First-principles data

| Formula | System | Functional | Remark | Si 2p binding energy shift referenced to the average in the interior of defect-free Si0.75Ge0.25 [eV] |
|---|---|---|---|---|
| HfO2/SiO2 on Si0.75Ge0.25(001) strained to Si | Si atom (bonded to 4 Si at 2.34 to 2.36 Å; 2.6 Å from the defect's centre; 7.2 Å into the Si0.75Ge0.25 from the Si0.75Ge0.25/SiO2 interface at the channel's lower face) at interstitial H (charge -1; 7.5 Å into the Si0.75Ge0.25 from the Si0.75Ge0.25/SiO2 interface at the channel's lower face) in a stack | r2SCAN ΔSCF on HSE06 geometries | atoms' shifts narrowly missed their lab check; one small model of the interface; the alloy is an ordered stand-in; the frozen core made Si's shifts 12% too large in test molecules | -0.45 |